DFT (r2SCAN) predicts that monoclinic Ti4Hf2C3N (C2) has an electronic density of states near the Fermi level (within about 0.4 eV) of 0.445 states/eV per atom, a Γ-point frequency of the computational cell's topmost phonon branch of 646.4 cm⁻¹ and a ΔE_mix vs. Immm HfTi2N2 and Immm HfTi2C2 of -18.64 meV atom⁻¹.
hybrid DFT (HSE06) gives monoclinic GaIn2Y6P3 (C2/m) ((010) in-plane biaxial strain of +1%, no out-of-plane cell relaxation) an electronic density of states near the Fermi level (within about 0.4 eV) of 0.380 states/eV per atom, a strain energy per atom of 2.513 meV atom⁻¹ and an average in-plane normal stress (+ tensile, − compressive) of 1.496 GPa.